First-principles data

ScSn2TaO6 [Amm2]; PBEsol; CBM effective mass 0.37 mₑ